Calculated properties

bare Al(111), ordered monolayer of the phosphonic acid C11H25O4P (R-PO(OH)2 → RPO3H* + ½ H2, R = 11-hydroxyundecyl), 3.63 molecules per nm², 1 per cell by r²SCAN+rVV10 on rev-vdW-DF2 geometries (remark: this kind of calculation missed its lab check; such changes were mostly too negative; a thicker slab binds a little more weakly) → ΔΦ -0.93 eV
amorphous Ta2O5, one Ne atom, at one cell's bottleneck, in a ring of 5 Ta and 5 O atoms, centred 1.82 Å from the nearest atom of the undisturbed glass, closest contact Ne to O 2.48 Å, at the transition state by r²SCAN+rVV10 (remark: a learned potential made the glass; the top is approximate, as no saddle converged) → Bader charge on Ne -0.04 e, largest shift in position of a host atom 0.68 Å, strain energy of the glass network 0.20 eV
substitutionally doped 2H-MoSe2 (P63/mmc, I on Se, site fraction 6.25%, N_I = 2.0×10²¹ cm⁻³), bulk layered compound, periodic impurities in the neutral charge state, lattice vectors from r2SCAN+rVV10 before doping, SOC off by TASK on r²SCAN+rVV10 geometries (remark: the same calculation in HSE06 missed its lab check) → calculated doping-induced change in the separation of the host-like conduction and valence band edges -0.192 eV
SiH3Cl adsorbed on silicon-terminated RhSi(011) with the MnP structure (lattice axes b < a < c) and a precoverage of 20.2 Rh per nm², simulation cell of 1.58 nm² in the surface plane by rev-vdW-DF2 (remark: an adsorbed state may be short-lived; it may split as it lands) → total net Bader charge summed over the adsorbate atoms 0.06 e, adsorption-induced work function change -0.46 eV, highest harmonic vibrational frequency of the adsorbate 2215 cm⁻¹
single Al adatom on 1.5% biaxially tensile-strained Ir(111) by transition-state theory on PBEsol with r²SCAN+rVV10's prefactor (remark: not checked against measurements) → surface-diffusion hop rate per path, lowest-barrier direction, 25 °C 7e+07 s⁻¹, surface-diffusion hop rate per path, lowest-barrier direction, 100 °C 6.6e+08 s⁻¹, surface-diffusion hop rate per path, lowest-barrier direction, 250 °C 8.5e+09 s⁻¹, surface-diffusion hop rate per path, lowest-barrier direction, 400 °C 3.5e+10 s⁻¹
H_i near the a-La2O3/a-SiO2 interface, 4.2 Å inside a-SiO2 from interface 1, coordinated by 1 O (q = +1) or 1 Si (q = -1), E_F = E_V of a-La2O3, H2 molecule reference by r2SCAN meta-GGA (remark: one site in one model; not converged with the cell's size; its depth differs with its charge; not checked against measurements) → formation energy, charge state +1 -1.36 eV
m-HfO2, S_O–Y_Hf, charge 0, spin 1/2, on the O site with 3 Hf at a mean 2.08 Å, about C1 symmetry, nucleus: Hf with 7 O at 2.06 to 2.27 Å and 1 S at 2.76 Å, 2.76 Å from the atom with the most spin by HSE06 hybrid DFT (remark: this charge is never the stable one; the isotropic part lacks core polarization) → isotropic hyperfine coupling constant of ¹⁷⁷Hf -10.5 MHz, ¹⁷⁷Hf anisotropic hyperfine parameter b (A∥ = a + 2b) 0.31 MHz
tetragonal MgSe2Zn (P-4m2), W_Mg defect, ordered phase of the alloy by r²SCAN+rVV10 (remark: this charge state isn't settled) → Bader charge on W for defect charge state q = +3 1.49 e, Bader charge on W for defect charge state q = +2 1.37 e, Bader charge on W for defect charge state q = +1 1.19 e, Bader charge on W for defect charge state q = 0 0.95 e, Bader charge on W for defect charge state q = -1 0.90 e
solid Al2Cu2(OiPr)10, ordered model of a disordered molecular solid, P21/c symmetry, primitive-cell Z = 2 by r²SCAN-D4//rev-vdW-DF2 (remark: the same calculation in rev-vdW-DF2 missed its lab check on differences between like compounds) → static energy of sublimation ΔE_sub, phonons and molecular vibrations excluded 170.8 kJ mol⁻¹, sublimation enthalpy at 298 K from the static energy with a −2RT correction 165.9 kJ mol⁻¹, DFT-D4 dispersion term in the electronic sublimation energy 122.6 kJ mol⁻¹
trigonal NTa2 (P-3m1), freestanding 0.98-nm-thick (0001)-oriented thin film, slab of 6 atomic layers cleaved to leave Ta 1.26 Å above the underlying N plane on each face by r2SCAN meta-GGA → relaxed d_1,2 (top layer = 1) 1.255 Å, relaxed d_2,3 (top layer = 1) 1.251 Å, relaxed d_3,4 (top layer = 1) 2.350 Å
structural model 2 of SiO2 on (001)-oriented Si, Si atom (bonded to 1 O at 1.68 Å and 3 Si at 2.36 to 2.38 Å; 1.9 Å from the defect's centre; 2.6 Å into the Si from the interface) at a regular Si-Si bond with added Cl (charge 0; spin moment 1 μB; 1.0 Å into the Si from the interface) in a stack by r²SCAN ΔSCF on HSE06 geometries (remark: atoms' shifts narrowly missed their lab check; one small model of the interface; the mean of any spin-split line; the named bond stays whole, and another breaks; the frozen core made Si's shifts 12% too large in test molecules) → Si 2p core-level shift relative to the same atom in the defect-free structure 0.08 eV
hydroxylated (0001) face of La2O3 in the hexagonal phase with an areal density of 10.0 OH per nm², band of the bend of OH bonded to three La (the 3rd highest in wavenumber of 4 such; 3 modes per cell) at the reacting site after the step O-H* + O-HfCl3* → (O)2HfCl2* + HCl (earlier: HfCl4 binds at O-H and loses Cl as HCl), lateral cell size 1.2 nm² by DFT (PBEsol) (remark: such values missed their lab check in r2SCAN+rVV10; one of several forms of this termination; the product may have lower forms; less sure, as it couples to atoms that were held) → harmonic band position averaged over modes with intensities as weights 517 cm⁻¹
adsorbate-free zinc-blende ZnS(110) surface, etch step HF(g) → F (on 1 Zn) + H (on 1 S), with the surface's Zn-S parted (HF splitting its H-F bond, starting over Zn and S), lateral cell area of 1.22 nm² by HSE06-D3(BJ)//r²SCAN+rVV10 (remark: not checked against measurements) → barrier height measured from the adsorbed state 0.99 eV, TS energy relative to separated reactants 0.44 eV
amorphous In-Ga-Zn oxide (In:Ga:Zn = 3:1:2), O atom (bonded to 3 In and 1 Ga; 3.00 Å from the defect) at an O vacancy with one H 2.8 Å away (charge -1; as H on metal; the missing O was bonded to 2 In, 1 Ga and 1 Zn; the metals nearest to the vacant site are In at 1.5 Å, In at 2.1 Å, Zn at 2.2 Å, Ga at 2.2 Å and Ga at 3.4 Å) by r2SCAN meta-GGA (remark: such values missed their lab check; a learned potential made the glass; metals trap two of the electrons, and in HSE06 such forms are almost never as stable as charge +1; the sign means little, as η is near 1) → C_Q(¹⁷O) -1.14 MHz, electric field gradient asymmetry parameter 0.90
Ta(CH3O)5(NH3)* → Ta(CH3O)5* + NH3* on TaN(10-11) (ε phase, N-term.) by optB88-vdW//rev-vdW-DF2 (remark: the same calculation in rev-vdW-DF2 missed its lab check) → activation energy from the adsorbed reactant 0.19 eV
Bi3SbTe6 (R-3m), interstitial Ar, an ordered alloy by r²SCAN+rVV10 → Bader charge on Ar for defect charge state q = 0 -0.11 e
antipolar o-HfO2 (Pbca) with 6.25% Sc cation substitution compensated by 1.56% vacancies on the O sublattice, epitaxially strained to the (001) plane of the polar phase at +2% biaxial strain, in its own lowest-energy orientation, single Hf30Sc2O63 SQS by r²SCAN+rVV10 (remark: not checked against measurements) → shortest cell edge in the pseudocubic setting 4.922 Å, intermediate-length cell edge in the pseudocubic setting 5.119 Å, long-axis lattice parameter of the pseudocubic cell 5.329 Å
α-Al2O3, F_O–Hf_Al, charge +1, spin 1/2, about C1 symmetry, nucleus: Al with 6 O at 1.84 to 2.00 Å, 3.61 Å from the atom with the most spin by HSE06 hybrid DFT → ²⁷Al C_Q -4.15 MHz, asymmetry parameter η 0.51, Voronoi spin population of the atom 0.004 electrons, integrated s spin density inside the atomic PAW sphere 0.002 electrons, p contribution to the site's PAW-sphere spin magnetisation 0.002 electrons, integrated d spin density inside the atomic PAW sphere 0.001 electrons
a-InGaZnO (In:Ga:Zn = 1:3:2), O atom (bonded to 1 Ga and 3 Zn; 2.76 Å from the defect) at interstitial H (charge -1; as a hydroxyl; nearest metals Zn at 2.4 Å, Ga at 2.4 Å, In at 2.7 Å, Zn at 2.8 Å and Zn at 2.8 Å) by LAK on r²SCAN geometries (remark: such values missed their lab check; a learned potential made the glass; metals trap two of the electrons, and in HSE06 such forms are almost never as stable as charge +1) → C_Q(¹⁷O) -1.98 MHz
In-Zn-O in the amorphous phase (In:Zn at. ratio 1:2), O atom (bonded to 2 In and 2 Zn; to 2 In and 1 Zn without the defect; 3.90 Å from the defect) at interstitial H (charge -1; as H on metal; nearest metals Zn at 1.6 Å, In at 1.8 Å, Zn at 2.3 Å, Zn at 3.3 Å and In at 3.4 Å) by r2SCAN meta-GGA (remark: not checked against measurements; a learned potential made the glass; usually not the lowest form at this charge; without the cell's charged background, about 0.2 eV higher per unit of positive charge; with the core hole its sign may differ) → O 1s XPS binding energy shift (initial-state approximation) referenced to the mean of all O sites in the defect-free film -0.28 eV, initial-state O 1s core-level shift (CLS) from the same atom's binding energy in the pristine structure 0.20 eV
amorphous In-Ga oxide (In:Ga = 1:5), O atom (bonded to 1 In and 2 Ga at 1.84 to 2.13 Å), defect-free, quenched sample 5 by HSE06 on r²SCAN geometries (remark: such values missed their lab check; a learned potential made the glass) → C_Q(¹⁷O) 5.82 MHz
a regular La-O bond near the interface of amorphous La2O3 on amorphous HfO2, 0.9 Å into the amorphous HfO2 from interface 1, total charge 0, reaction: La-O + H2 → La-H + H-O by HSE06 + transition-state theory with a kT/h prefactor (remark: one path at one site in one model; the H2 is bound to the site; not checked against measurements) → order of magnitude, log10(k/s⁻¹), of the forward rate with zero-point vibrational energy correction at 125 °C 7.5, order of magnitude, log10(k/s⁻¹), of the forward rate with zero-point vibrational energy correction at 400 °C 9.9, base-10 logarithm of the reverse rate constant (s⁻¹) including zero-point energy at 125 °C 9.3, base-10 logarithm of the reverse rate constant (s⁻¹) including zero-point energy at 400 °C 11.0
regular O atom near the interface of amorphous SiO2 on rutile SnO2(101), 3.7 Å into the amorphous SiO2 from interface 1, total charge +1, reaction: O-H → H on another O, sought towards the channel's middle by HISS (remark: one path at one site in one model; the reactants have a lower arrangement; not checked against measurements) → reaction energy, ΔE -0.62 eV
amorphous Si3N4 with 4.3 NH2 and 4.3 NH per nm², C atom (in a molecule with no bond to the surface; bonded to 2 O and C) of intact adsorbed acetic acid, coverage 0.86 per nm² by PBEsol ΔSCF on r²SCAN+rVV10 geometries (remark: not checked against measurements; one small patch, and a learned potential made the glass; the surface is metastable, as it has a lower form; less sure, as electrons probably drifted into a level that the hole pulls down) → C 1s CLS vs. the C site with 2 O and one C as bonded neighbors in gas-phase AcOH -2.38 eV
bimolecular gas-phase abstraction step Cl + Ti(CH3)Cl3 → Ti(CH2)Cl3 + HCl by transition-state theory with Eckart tunneling on r²SCAN-D4//ωB97X-D3(BJ) (remark: not checked against measurements) → log10(k_∞/cm³ molecule⁻¹ s⁻¹) at 100 °C -9.4, log10(k_∞/cm³ molecule⁻¹ s⁻¹) at 200 °C -9.4, log10(k_∞/cm³ molecule⁻¹ s⁻¹) at 300 °C -9.4, log10(k_∞/cm³ molecule⁻¹ s⁻¹) at 400 °C -9.5
bare Co(0001), ordered monolayer of the carboxylic acid C7H5F9O2 (R-COOH → RCOO* + ½ H2, R = 1H,1H,2H,2H-perfluorohexyl), 3.17 molecules per nm², 1 per cell by rev-vdW-DF2 → N_gauche in the tails 0 per cell, average number of bonds formed with the substrate 2 per molecule, average distance from the adsorbate's O to the surface Co atoms it is bonded to 1.98 Å
Hg-doped InP (F-43m, 3.1×10²⁰ cm⁻³, 1.56% of In sites substituted), regular array of uncharged dopant atoms, r2SCAN+rVV10-optimized cell of the undoped host, spin-orbit effects omitted by TASK on r²SCAN geometries (remark: not checked against measurements) → free holes per dopant 1
dissociation of adsorbed HCHO to adsorbed CH2 and O on Rh(111) with 1.9 preadsorbed acetylacetonate ligands per nm², 1.57 nm² cell, acac: acetylacetonate by rev-vdW-DF2 (remark: this method missed its lab check on clean surfaces' barriers; the clean surface's cell may differ in width) → transition-state energy relative to that on the clean surface, both referenced to the gas phase 0.02 eV
In-Zn-O in the amorphous phase (In:Zn at. ratio 5:1), O atom (bonded to 2 In and 1 Zn; 3.31 Å from the defect) at an O vacancy holding one H (charge -1; as H on metal; the missing O was bonded to 4 In; nearest metals In at 1.7 Å, In at 2.4 Å, In at 2.4 Å, In at 2.8 Å and Zn at 3.4 Å) by LAK on r²SCAN geometries (remark: such values missed their lab check; a learned potential made the glass; metals trap two of the electrons, and in HSE06 such forms are almost never as stable as charge +1) → C_Q(¹⁷O) 4.06 MHz
diamond-cubic Ge (Fd-3m), Ir_Ge defect, lowest-energy configuration for each charge state by HSE06 hybrid DFT → defect relaxation volume for q = 0 -3.5 Å³, minimum dE_f/dε over defect orientations for biaxial tensile strain in the (001) plane, charge state 0 -14 meV/%, upper bound over defect orientations of the formation energy change per unit tensile biaxial strain in the (001) plane, defect charge 0 38 meV/%, dE_f/dε for uniaxial stress ∥ [110] (ε > 0 in tension, q = 0, min. over orientations) -47 meV/%, highest slope of formation energy vs. tensile strain among defect orientations, uniaxial stress along [110], charge 0 33 meV/%
gas-phase protolysis Ru(acac)2(CO)2 + CH3CH(CH3)OH → Ru(CH3CH(CH3)O)(acac)(CO)2 + Hacac, Hacac: acetylacetone (enol), acac: acetylacetonate by collision-limit rate theory on ωB97M-V//ωB97X-D3(BJ) (remark: this method missed its lab check on rates; no saddle was found, and the real rate may be far lower) → upper bound on log10(reaction probability per collision) at 100 °C (high-pressure limit) -19.6, upper bound on log10(reaction probability per collision) at 200 °C (high-pressure limit) -15.3, upper bound on log10(reaction probability per collision) at 300 °C (high-pressure limit) -12.5, upper bound on log10(reaction probability per collision) at 400 °C (high-pressure limit) -10.5
OsAl (Pm-3m), free-standing 4.03 nm thick (110) film, 19 atomic layers, 300 K, current along [001], by projection on atomic spheres by r2SCAN meta-GGA → proportion of the total ballistic conductance G_bal on the Al and Os atoms of plane 1 from the top 6.5 %, proportion of the total ballistic conductance G_bal on the Al and Os atoms of plane 2 from the top 5.6 %, proportion of the total ballistic conductance G_bal on the Al and Os atoms of plane 3 from the top 4.6 %, proportion of the total ballistic conductance G_bal on the Al and Os atoms of plane 4 from the top 5.0 %, proportion of the total ballistic conductance G_bal on the Al and Os atoms of plane 5 from the top 5.2 %, proportion of the total ballistic conductance G_bal on the Al and Os atoms of plane 6 from the top 5.2 %